Calculated properties

## a-HfO2 functionalized with OH at 6.7 groups/nm², O atom (bonded to S, and to Hf of the surface) of intact adsorbed SO2, areal coverage of 0.84 per square nanometer
r2SCAN+rVV10 results
remark: one small patch, and a learned potential made the glass
d_O-S: 1.53 Å
O–Hf bond length to the surface: 2.20 Å
height z (z = 0 at the top heavy atom of the adsorbate-free surface): -1.1 Å